Calculated properties

MACE-MPA-0 (machine-learned potential) predicts that SnTiSi2O8 (Immm, orthorhombic) has a bulk modulus B of 226 GPa.

Experiment gives GaN (NaCl type, Fm-3m) a bulk modulus of 208 GPa (bulk material, high-pressure phase, high-pressure X-ray diffraction). GFN1-xTB (tight binding) gives NaCl-type GaN (at 10 gigapascals) a bulk modulus B of 156 GPa.

PET-OMAD-S (machine-learned potential) predicts that GaIn4SbAs4 (I-4m2, tetragonal) has a bulk modulus B of 52 GPa.

DFT (r2SCAN) predicts that In2Sr (P6/mmm, hexagonal) has a bulk modulus B of 27 GPa.

PET-MAD-S 1.6 (machine-learned potential) gives NbTi4N5 (R-3m, rhombohedral) a bulk modulus B of 257 GPa.

PBE+D3(BJ) predicts that SnCuO2 (P4mm, tetragonal) (at 2 gigapascals) has a bulk modulus B of 58 GPa.

PET-OMat-S (machine-learned potential) gives ordered InAs0.75Sb0.25 (Pc, monoclinic) a bulk modulus B of 44 GPa.

PET-OMat-S (machine-learned potential) gives ordered Hf0.25Zr0.75C (Pm-3m, cubic) a bulk modulus B of 224 GPa.

SevenNet-l3i5 (machine-learned potential) gives ordered In0.4Ga0.6Sb (R3m, rhombohedral) a bulk modulus B of 29 GPa.

DFT-PBEsol predicts that MgZnSc4O8 (F-43m) has a bulk modulus B of 158 GPa.

PET-OMAD-S (machine-learned potential) predicts that In5P3AsSb (R3m) has a bulk modulus B of 55 GPa.

DFT-PBE predicts that MoTa3C4 (Pm-3m, cubic) has a bulk modulus B of 327 GPa.